DFT results

crystal, symmetry, system, theory, surface energy [J m-2]
η-W3Mn3C, -, (110)-oriented surface, r²SCAN, 2.8
Nb4AlC2, Cmcm, (001) surface, PBEsol, 2.5
Ti3Cu4Al2, No. 193, (0001)-oriented surface, r²SCAN, 1.9
TiSnO4, No. 13, (010)-oriented surface, r²SCAN, 1.4